Calculated properties

- Hf2S (space group P63/mmc), -2.4% biaxial strain in the (0001) plane: AM05 density of states within about 0.2 eV of the Fermi level 0.476 states/eV per atom